Simulation summary

GGA-PBEsol gives AlNbO₄ [F-43m] (remark: without LO-TO splitting) a top optical phonon of 1014 cm⁻¹.
MACE-MPA-0 (machine-learned potential) predicts that MoTi₃N₄ [Pmmm] (remark: without LO-TO splitting) has a top optical phonon of 535 cm⁻¹.